rev-vdW-DF2 gives a (001) surface slab of BaSnBi2 (about 9 Å thick, orientation given in the ordered crystal's axes, with arsenic in place of the outermost bismuth) (remark: doubtful: the cells may differ in a second way, such as a distortion that only some of them made, so their differences needn't come from the stated change) a near-Fermi-level density of states (DOS, window half-width ≈ 0.2 eV) of 0.592 states/eV per atom. PBEsol gives neutral zirconium on the titanium site (ZrTi) in Zr2TiMoC4 (C2/m) (simulation box of 32 atoms) a near-Fermi-level density of states (DOS, window half-width ≈ 0.4 eV) of 0.331 states/eV per atom. PBEsol gives Nb3Bi (Pm-3n) a cell volume per atom of 18.7 Å³ per atom. LDA gives a neutral vacant selenium site (VSe) (next to 2 In and 1 Sn) in InSnSe3 (P-1) (simulation box of 30 atoms) (remark: doubtful: the average over energy may be far from the value at the Fermi level itself, and can even change the other way) a near-Fermi-level density of states (DOS, window half-width ≈ 0.4 eV) of 0.191 states/eV per atom. HSE06 gives an iron substitutional on palladium (FePd) in SrZrPdTe3 (P2_1/m) (substitution level 1/4) (remark: doubtful: it includes the strain energy of another functional's geometry) a substitution energy E_sub of 1.03 eV. HSE06 predicts that Cs2HgF4 (I4/mmm) has a calculated minimum direct energy gap of 5.210 eV. HSE03 gives Ta2WCu(1 1 0) (P4/mmm) (4.6 Å thin film) (remark: doubtful: it includes the strain energy of another functional's geometry) an E_surf of 2.52 J/m2. PBEsol gives SrPtAs2 (Cmcm) a cell volume per atom of 21.6 Å³ per atom. sX-LDA gives beta-strontium orthosilicate (P2_1/c) a calculated band gap of 5.98 eV. PBEsol gives neutral boron in an interstitial position (B_i) in La2RhGe (Amm2) (simulation box of 24 atoms) a near-Fermi-level density of states (DOS, window half-width ≈ 0.4 eV) of 0.758 states/eV per atom. PBEsol predicts that the (100) surface of Sc4SiPS2 (I-4m2) (10.5 Å film) (remark: doubtful) has a near-Fermi-level density of states (DOS, window half-width ≈ 0.2 eV) of 0.286 states/eV per atom. r²SCAN gives V substituting for Te in a sheet of Te2SeO7 (1 in 8) a cell spin magnetic moment of 1 μB and a maximum local spin moment of 0.775 μB. HSE06 gives the (11-20) surface of Co2NiSi3 (P-3m1) (7.8 Å film) (remark: doubtful: it includes the strain energy of another functional's geometry) an E_surf of 1.00 J/m2. HSE06 predicts that Si2CGe(0 1 0) (C2/m) (5.3 Å thin film) (remark: doubtful: it includes the strain energy of another functional's geometry) has an E_surf of 0.95 J/m2. WC gives BaCuZn2(11-20) (R-3m) (4.3 Å thin film) a work function φ of 2.40 eV. r2SCAN-L predicts that a bromine substitutional on fluorine (BrF) in elpasolite-type K2LiFeF6 (substitution level 1/24) has a calculated largest E_g near the Fermi energy of 1.431 eV and a calculated gap between the highest occupied and lowest unoccupied levels of 1.431 eV.